First-principles data

- triclinic C7H7BrN2O (P-1): r2SCAN+rVV10 effective mass of electrons 2.40 m_0
- SrI2·2H2O (C2/c): DFT (r2SCAN) effective mass of electrons 0.30 m_0
- tetragonal AuRb2O2 (I4/mmm): r2SCAN+rVV10 effective mass of electrons 13.00 m_0
- monoclinic C13H14N2O4 (P21): r2SCAN+rVV10 effective mass of electrons 8.90 m_0
- monoclinic ZnAg3F8 (Cm): DFT (r2SCAN) effective mass of electrons 11.00 m_0
- monoclinic SnPt2Se6 (C2/m): r2SCAN+rVV10 effective mass of electrons 0.48 m_0
- cubic lithium chromite (LiCrO2) (Fd-3m): r2SCAN+U effective mass of electrons 7.20 m_0
- Ca3PCl3 (Pm-3m): r2SCAN+rVV10 effective mass of electrons 0.54 m_0